formula; symmetry; functional; remark; ΔHf [eV per atom]
Y2GeCl2; R-3m; DFT (r2SCAN); doubtful: it includes the strain energy of another functional's geometry; -1.92
FeTi2Te4; C2/m; N12; -; -0.58
Ta₂WVS₈; Imm2, orthorhombic; TM; doubtful: it includes the strain energy of another functional's geometry; -1.03
LaY₂RhPd₂Al₃; Amm2, orthorhombic; DFT (LDA); -; -0.86
barium magnesium fluoride; Cmcm, orthorhombic; DFT (r2SCAN); -; -4.04
Y₄Sb₃Se; Pmm2, orthorhombic; PET-OMAD-S (machine-learned potential); -; -1.29
NiAu₂Sn₄; C2/m, monoclinic; DFT (r2SCAN); -; -0.15
SrRh₂S₆; P3̄1m, trigonal; hybrid DFT (HSE06); -; -0.59